{"formula": "(3-aminopropyl)triethoxysilane adsorbed on bare Co(0001)", "case": "undissociated, 0.68 molecules/nm²", "xc": "r2SCAN+rVV10", "remark": "at best metastable, as a reacted form is lower in r2SCAN+rVV10", "shortest bond from adsorbate O to surface Co [Å]": 2.25, "shortest bond from adsorbate N to surface Co [Å]": 2.12, "largest change in C-O bond length on adsorption [Å]": 0.024, "largest change in Si-O bond length on adsorption [Å]": 0.015, "largest change in C-N bond length on adsorption [Å]": 0.012}